Simulation summary

Crystal, Symmetry, System, Theory, Remark, Result, experiment
Co3Ni9P4, "P1, #1", -, r²SCAN, -, enthalpy of formation -0.39 eV/atom, -
Nb4SnC3, "P63/mmc, #194", -, GGA-PBEsol, -, bulk modulus B_0 228 GPa, -
YRh4Ge6, "I-42m, #121", Cu_i, r²SCAN, -, binding energy of an extra copper atom to the host lattice -0.55 eV; partial atomic volume of a single added Cu atom 5.7 Å^3; change in total magnetic moment of the cell on adding one Cu atom 0.00 Bohr magnetons, -
TaNi5, "Cmmm, #65", -, "RPA on RPBE's orbitals, for r2SCAN's lowest face", -, surface energy in the random phase approximation 2.46 J/m^2, -
6H-SrIrO3 (130) surface, "C2/c, #15", -, r²SCAN, -, E_ad of H using r²SCAN -1.46 eV; r²SCAN adsorption energy of CH3 -0.24 eV; r2SCAN adsorption energy of H relative to that of CH3 -1.23 eV, -
ScMoB4, "Immm, #71", -, GGA-PBEsol, -, G-modulus 233 GPa; Young's modulus (Y) 540 GPa, -
HfV2O6, "Pbcn, #60", -, r2SCAN+U, -, bulk modulus B_0 228 GPa, -
CaMg24Zn7Te32, "P-43m, #215", -, HSEsol, -, calculated E_g (with SOC) 2.42 eV; theoretical density 4.15 g cm⁻³; decomposition energy ΔE_d (compound minus competing phases) 25 meV/atom, -
Pb8Sn7RuTe16, "Cm, #8", -, r2SCAN+rVV10, -, magnetic moment per atom 0.00 μB/atom, -
Zn5SeS4, I-4m2, start: r²SCAN, GW (G₀W₀@r2SCAN), -, calculated band-gap energy 3.36 eV, -
BeCN2, "I-4m2, #119", -, "r2SCAN, without spin-orbit coupling, at 300 K", -, electron density-of-states effective mass 1.66 m₀; hole DOS mass 2.68 m₀, -
CaIr2B2, Fddd, (101) surface, r²SCAN, -, E_surf 1.81 J/m^2, -
Hf5NbN6 (10-1) surface, "C2/m, #12", -, GGA-PBEsol, -, E_surf 1.64 J/m^2, -
PbSn3, "P-4m2, #115", -, r²SCAN, -, G-modulus 20 GPa; Young's modulus (Y) 52 GPa, -
Mg2Ni3O8, "C2/m, #12", element: Ni, PBEsol+U+V (U and V by linear response), -, largest atomic magnetic moment from PBEsol+U+V 0.00 Bohr magnetons, -
Ir11Zn6B5, Pmm2, (011) surface, r²SCAN, -, E_surf 1.97 J/m^2, -
Hf4N5 (001) surface, "I4/m, #87", -, RPBE, "on (001), next to Hf and N", "RPBE activation energy for H2 dissociation from the gas phase 0.56 eV; RPBE energy of the H2 dissociation transition state relative to the gas-phase molecule and clean surface 0.56 eV; E_ads(dissociated H2, adjacent fragments, RPBE) 0.11 eV", -
Ba3Ge2Se7, P21/c, -, r2SCAN+rVV10, -, average volume per atom 30.3 A^3/atom, -
Al2V2O7, "C2/c, #15", -, r2SCAN+U, -, average volume per atom 11.4 A^3/atom, -
Zr2O (11-22) surface, "P312, #149", -, the study of adsorption in HSE06+D4 (starting from r2SCAN's structures), -, ΔE_ads of H (HSE06-D4) -1.47 eV, -
Na2W2O7, "Cmc21, #36", -, r²SCAN, -, G-modulus 48 GPa; Young's modulus (Y) 122 GPa, -
NaIn2PSe2, I-4m2, -, r2SCAN+rVV10, -, calculated E_g (direct) 1.26 eV, -
Na2In2SiS6, "Cc, #9", -, HSE, -, calculated E_g (direct) 3.48 eV; calculated E_g (with SOC) 3.47 eV, band gap = 3.27 eV (monoclinic)
ZnTi6N4, Cmcm, interstitial N, r²SCAN, -, binding energy of an extra nitrogen atom to the host lattice 1.00 eV; partial atomic volume of a single added N atom 8.7 Å^3; change in total magnetic moment of the cell on adding one N atom 0.00 Bohr magnetons, -